First-principles data

According to r2SCAN with semicore states, an O atom (bonded to 2 In and 1 Zn at 1.95 to 2.06 Å) in low-density amorphous structure of InGaZnO4 at 4.75 grams per cubic centimetre (pristine structure from quench run 3) (remark: such values missed their lab check; a learned potential made the glass) has a C_Q (e²qQ/h) of ¹⁷O of 5.39 MHz.